RPBE on rescaled r2SCAN geometries gives a free-standing (110) slab, 1.13 nm thick, of molybdenum disilicide (MoSi₂) in I4/mmm (5-monolayer film, J ∥ [11̄0], 300 K) (remark: not checked against measurements) a ballistic-limit G/W (chemical potential shift Δμ = -0.2 eV) of 4.46 G₀/nm, a ballistic-limit G/W (chemical potential shift Δμ = -0.1 eV) of 4.98 G₀/nm, a ballistic-limit G/W (chemical potential shift Δμ = +0.1 eV) of 7.00 G₀/nm and a ballistic-limit G/W (chemical potential shift Δμ = +0.2 eV) of 8.17 G₀/nm.
DFT (PBEsol) predicts that the band of the bend of CH bonded to two C and Hf (the 6th highest in wavenumber of 6 such; 3 modes per cell) at the reacting site after the step O-Hf(C5H5)(NMe2)2* → O-HfH(C5H5)(NMe2)* + MeN=CH2 (earlier: HfCp(NMe2)3 binds at O-H and loses NMe2 as HNMe2) on (101)-oriented alpha-cristobalite SiO₂ with 4.9 Q3 Si-OH surface sites per nm² (computational cell 1.6 nm² in area) (remark: not checked against measurements; the product may have lower forms) has an IR intensity per cell with the field normal to the surface of 92 km/mol.
PBEsol ΔSCF on r2SCAN geometries gives the H-Cl pair (Hᵢ–Cl_O) in sapphire (alumina) (charge 0, atom: O with 3 Al at 1.83 to 1.92 Å, 2.7 Å from the defect) (remark: such values missed their lab check) a ΔEB(O 1s) relative to the perfect crystal of -0.50 eV.
PBEsol + dilute-defect thermodynamics predicts that yttrium monosilicide (YSi) in Cmcm (Y-rich by 0.2 at.%) (remark: the same calculation in r2SCAN missed its lab check on diffusion in compounds) has a c-axis effective activation energy for diffusion mediated by Si vacancies at 300 °C, E_f + Em of 1.32 eV, a c-axis effective activation energy for diffusion mediated by Y vacancies at 300 °C, E_f + Em of 6.22 eV, an apparent c-axis diffusion activation energy at 300 °C, Y antisite–vacancy complex mechanism, formation plus migration of 2.40 eV and a c-axis effective activation energy for diffusion mediated by Y interstitials at 300 °C, E_f + Em of 5.63 eV.
PBEsol ΔSCF on r2SCAN+rVV10 geometries gives a surface Ru atom (bonded to O and 9 Ru, and to Cl of the adsorbate; 1.1 Å below the adsorbate-free surface's top heavy atom; one of 2 alike) beside intact adsorbed MoOCl4 on Ru(0001), with a quarter layer of O in hcp hollows (2×2) (coverage 0.99 per nm²) (remark: its lab check passed, but had no case like this; at best metastable, as a reacted form is lower) a Ru 3d5/2 BE (vs. EF, one-point calibration to experiment) of 280.15 eV and a Ru 3d5/2 CLS relative to the substrate component of 0.16 eV.
r2SCAN-D4//ωB97X-D3(BJ) predicts that gaseous IrOBr3⁻ (doublet, anion of: tribromooxoiridium) has an electronic energy of the S = 3/2 state relative to the S = 1/2 state of 0.01 eV.
ωB97M-V//ωB97X-D3(BJ) predicts that gaseous La(tBu)Cl (name: (tert-butyl)chlorolanthanum) (remark: not checked against measurements) has an adiabatic EA with rearrangement of the anion of 0.91 eV.
optB88-vdW//r2SCAN+rVV10 gives SiH3Cl adsorbed on Si(100)-(2×1) with Cl-Si-Si-Cl surface dimers (one Cl per dimer atom) (1.18 nm² of surface per supercell) (remark: not checked against measurements) a ΔE_ads for the molecularly adsorbed state (negative = stable) of -0.27 eV.
RPBE gives the V adatom on the Si/V-terminated C40-VSi₂(112̄0) surface (ideal bulk truncation, energetically most favorable termination) (remark: not checked against measurements; its lowest form is V on Si's site plus Si adatom; uses lower magnetic states in which it wasn't relaxed; this ideal face wouldn't be stable in equilibrium) an E_f^eff at 300 °C (relative to stoichiometric bulk) of 1.12 eV.
harmonic transition-state theory on r2SCAN+rVV10//rev-vdW-DF2 predicts that the reaction Ni(cyclo[CCHCHCHCH])(CH2CHCH2)* → Ni(CH2CHCH2)* + cyclo[CCHCHCHCH]* on Ni-terminated δ-Ni2Si(100) (axes b < a < c) (remark: the same calculation in rev-vdW-DF2 missed its lab check on barriers) has a log10 of the forward rate constant in s⁻¹ at 200 °C of 7.8, a log10 of the forward rate constant in s⁻¹ at 300 °C of 8.7, a log10 of the forward rate constant in s⁻¹ at 400 °C of 9.3 and a log10 of the reverse rate constant in s⁻¹ at 300 °C, per site at unit coverages of 11.5.
r2SCAN-D4/SMD//B3LYP-D4 predicts that the aqueous cleavage of the Si-O bond of Si(C2H5)(OH)2-OSiH3 (a cluster model of a low-k film or a silane's monolayer) by HF with H3O⁺ (associative reaction path, 1 M etchant as a preformed complex, 3 added explicit waters) (remark: this method missed its lab check) has a ΔG of the reactant complex vs. separated reactants (25 °C) of 12.7 kJ/mol, a Gibbs free energy of the first transition state (Si-F bond formation and 3 H transfers) relative to the separated reactants at 25 °C of 60.6 kJ/mol, a relative free energy ΔG of the adduct IM1 at 25 °C (separated reactants taken as zero) of 30.9 kJ/mol, a G(TS2) − G(separated reactants) for H transfer at 25 °C of 53.0 kJ/mol, a relative free energy at 25 °C of the adduct formed as the second intermediate, with the sum of the isolated reactants set to zero of 46.4 kJ/mol and a Gibbs free energy of TS3 (Si-O bond cleavage and H transfer) relative to the separated reactants at 25 °C of 51.5 kJ/mol.
optB88-vdW//rev-vdW-DF2 predicts that RuCl(CO) adsorbed on the Al-terminated RuAl(100) surface pre-covered by 5.6 C nm⁻² (slab area 1.07 × 10⁻¹⁴ cm² per cell) (remark: the same calculation in rev-vdW-DF2 missed its lab check on clean surfaces; the surface itself rearranges; the layer rearranges into a higher form than its reference, and a lower one may exist) has a formation energy referenced to solid Ru and gas-phase CH₄, H₂O, HCl and H₂ of -0.05 eV and a change in E_ads with respect to the pristine surface (positive = less strongly bound) of 0.02 eV.